Calculated properties

crystal; system; functional; remark; result
product complex of the gas-phase ligand exchange MoO2(acac)2 + SiH2Cl2 → MoO2(acac)Cl + SiH2ClOC(CH3)(CHC(CH3)(O)); "singlet; acac: acetylacetonate"; ωB97X-D3(BJ); -; "Mo–O distance (bond broken in the reaction) 4.28 angstrom; Mayer bond order of the reaction's scissile Mo–O bond 0.00; Si–Cl distance (bond broken in the reaction) 6.23 angstrom; Mayer bond order of the reaction's scissile Si–Cl bond 0.00; separation of the molybdenum and chlorine atoms between which the reaction forms a bond 2.31 angstrom; Mo-Cl MBO (bond formed on reaction) 0.97"
(101) surface of α-cristobalite SiO2 with 4.9 Q³ silanols/nm²; "gain peak (mostly the O-H stretch of weakly hydrogen-bonded OH bonded to Si; the 2nd highest in wavenumber of 3 such) in the infrared difference spectrum (after less before, reacting groups only, field normal to the surface, 20 cm-1 line width) of the step Hf-O-H* + TiCl4 → Hf-O-TiCl3* + HCl (earlier: HfCl4 binds at O-H and loses Cl as HCl, then H2O replaces the grafted group's Cl with OH, releasing HCl (three times)), computational cell 1.6 nm² in area"; r2SCAN+rVV10; "not checked against measurements; the product may have lower forms"; increase in infrared intensity per cell (equivalent single line of the same height) 110 km/mol